Calculated properties

Within r2SCAN+rVV10, layered hexagonal (held flat) AlN with Si on 6.25% of the cation sites and compensating vacancies on 2.08% of the cation sites (clamped to the wurtzite phase's (0001) plane at -2% biaxial strain, one quasi-random Al44Si3N48 cell) (remark: not checked against measurements) is found to have a unit-cell edge length a of 3.033 Å and a lattice constant c of 4.577 Å.
A C_Si-Co_i pair in diamond cubic Si [Fd-3m, #227] (M_tot = 2 μ_B at q = +1, M_tot = 1 μ_B at q = 0) was studied in DD-r2SCAN (remark: the pair isn't bound at some charges), where its (+/0) charge transition level above the VBM equals 0.39 eV and its (+/0) charge transition level below the CBM equals 0.76 eV.
Within r2SCAN+rVV10, H2 on bare hex-La2O3(0001) (molecularly adsorbed at 0.83 per nm²) is found to have a d_min(H_ads-La_surf) of 2.85 Å and a largest Δd(H-H) on adsorption of 0.007 Å.
Within PBEsol on HSE06 geometries, the Rh_Si defect in 4H-CSi [P63mc, #186] (4H polytype, charge 0, spin 1/2, on the hexagonal site of Si, about Cs symmetry, nucleus: Rh with 4 C at 1.98 to 2.06 Å, part of the defect and with the most spin) (remark: transition-metal guests' couplings missed their lab check; the orbital term is left out, and may be large) is found to have an isotropic ¹⁰³Rh hyperfine coupling a of 8.51 MHz and an anisotropic ¹⁰³Rh hyperfine constant b (A∥ = a + 2b) of -20.2 MHz.